Q: What does PBEsol+DMFT give for Ca3NiAl3Si2 [P-62m]?
A: The largest lasting magnetic moment of any d shell in the paramagnetic regime is 0.027 Bohr magnetons, the largest unscreened (instantaneous) d-shell local moment is 0.970 Bohr magnetons and the quasiparticle mass enhancement is 1.035.

Task: estimate the PBEsol+DMFT result for a (010)-oriented surface of Mo2Co3Si4 [Imm2, orthorhombic] (11.6 Å thick film).
Answer: largest lasting magnetic moment of any d shell in the paramagnetic regime 0.204 Bohr magnetons, largest unscreened (instantaneous) d-shell local moment 1.824 Bohr magnetons and quasiparticle mass enhancement 1.195